Calculated properties

* ScZnAlO4 (R3m), Li on the Zn site, at a (0001) biaxial strain of -3% (ordered structure's axes), site fraction 1/4: GGA-PBE (remark: doubtful: it includes the strain energy of another functional's geometry) ΔE_sub 0.41 eV
* TiPtSe4 (P-3m1), Sb substituting for Ti, 1 in 4: PBE+D3(BJ) ΔE_sub 2.67 eV
* ordered PbTe0.5S0.5 (R-3m), Cl on the S site, site fraction 1/7: GGA-PBE (remark: doubtful: it includes the strain energy of another functional's geometry) ΔE_sub -0.18 eV
* Mg2GaAl3O8 (C2/m), Zn on the Mg site, site fraction 1/4: SevenNet-0 (machine-learned potential) ΔE_sub 2.93 eV
* MoSSe (P-6m2), As on the Se site (site 2 of 2), site fraction 1/12: PBE+D3(BJ) ΔE_sub 1.50 eV
* ScNi2 (Fd-3m), Ta substituting for Sc, 1 in 8: optB88-vdW (remark: doubtful: it includes the strain energy of another functional's geometry) ΔE_sub 1.22 eV
* Si5C3 (P-43m), B on the Si site (next to 4 Si), site fraction 1/20: GGA-PBE (remark: doubtful: it includes the strain energy of another functional's geometry) ΔE_sub -1.70 eV
* hcp Cu (P63/mmc), Au substituting for Cu, 1 in 36: GGA-PBEsol ΔE_sub -0.02 eV
* Ti2WAl9 (P4/mmm), Zr on the Ti site, site fraction 1/4: PET-OMAD-S (machine-learned potential) ΔE_sub -0.34 eV
* Mg3CdZn2O6 (P3m1), F substituting for O (site 4 of 6), 1 in 18: GGA-PBE ΔE_sub -0.18 eV
* Li2TaSbO6 (R3), Mo on the Ta site, site fraction 1/4: r2SCAN meta-GGA ΔE_sub 4.29 eV
* LiCoMnO4 (Imma), Fe on the Mn site, site fraction 1/4: GGA-PBE ΔE_sub 1.78 eV
* TiNb2TaC4 (P2/m), Hf on the Ta site, site fraction 1/4: r2SCAN+D3(BJ)+SOC (remark: doubtful: it includes the strain energy of another functional's geometry) ΔE_sub -0.64 eV
* ordered Ge0.5Si0.5O2 (Cmmm), N on the O site (next to 2 Ge and 1 Si), site fraction 1/16: DFT-LDA (remark: doubtful: it includes the strain energy of another functional's geometry) ΔE_sub 4.26 eV
* HfSiC2 (R3m), N on the C site (next to 1 Hf and 3 Si), site fraction 1/14: r2SCAN+rVV10 (remark: doubtful: it includes the strain energy of another functional's geometry) ΔE_sub -1.18 eV
* CuNbO3 (R-3c), Mo on the Nb site, site fraction 1/8: PW91 (remark: doubtful: it includes the strain energy of another functional's geometry) ΔE_sub 2.68 eV
* Ag3Zn3Sn2 (Pmm2), Bi substituting for Sn (site 2 of 2), 1 in 8: MACE-MPA-0 (machine-learned potential) (remark: doubtful: it relaxed to a cell whose proportions differ from the given one's by over 8%) ΔE_sub 0.18 eV
* CoNiCu2Al6 (P3m1), Au substituting for Cu (next to 8 Al and 3 Co), 1 in 6: r2SCAN+SOC (remark: doubtful: it includes the strain energy of another functional's geometry) ΔE_sub -0.29 eV
* thortveitite-type yttrium disilicate, In on the Y site, site fraction 1/8: MACE-MPA-0 (machine-learned potential) ΔE_sub 5.50 eV
* rock-salt strontium telluride, Ba on the Sr site, site fraction 1/16: AM05 (remark: doubtful: it includes the strain energy of another functional's geometry) ΔE_sub -0.05 eV
* In2GaTe3 (P-3m1), Sn on the Ga site, site fraction 1/4: GGA-PBE ΔE_sub -0.03 eV
* HfWTi2O8 (Pm), Sc on the Ti site (site 1 of 2), site fraction 1/8: GGA-PBEsol ΔE_sub -1.25 eV
* Cu2ZnSnSe4 (CZTSe) (I-42m), Te on the Se site, site fraction 1/20: GGA-PBE (remark: doubtful) ΔE_sub 0.44 eV
* Zr3CN2 (I4/mmm), O on the N site, site fraction 1/10: GGA-PBEsol ΔE_sub -1.69 eV
* Mg5ZnO6 (C2/m), Cl on the O site (next to 5 Mg and 1 Zn), site fraction 1/12: GGA-PBE ΔE_sub 6.05 eV
* MgHfTiO5 (C2/m), Zr substituting for Hf, 1 in 6: PET-OMat-S (machine-learned potential) ΔE_sub 0.40 eV
* Y2Sc3GaN6 (P3m1), Sr on the Y site (site 2 of 2), site fraction 1/8: r2SCAN meta-GGA (remark: doubtful: it includes the strain energy of another functional's geometry) ΔE_sub 4.19 eV
* Na2BiSbO6 (R3), Cd on the Na site (site 2 of 2), site fraction 1/8: GGA-PBE ΔE_sub 1.30 eV
* CuGaSe2 (P3m1), Zn substituting for Ga, 1 in 9: PET-OMat-S (machine-learned potential) ΔE_sub -0.55 eV
* Heusler ScCu2In (Fm-3m), Cd on the In site, site fraction 1/8: GGA-PBE (remark: doubtful) ΔE_sub 0.46 eV
* Ga4Al2As5Sb (P3m1), Ge on the As site (site 2 of 5), site fraction 1/15: WC (remark: doubtful: it includes the strain energy of another functional's geometry) ΔE_sub 1.25 eV
* rutile tin dioxide (P42/mnm), In on the Sn site, (001)-oriented, in-plane biaxial strain of +3%, 1 of 8 sites doped: WC ΔE_sub 1.90 eV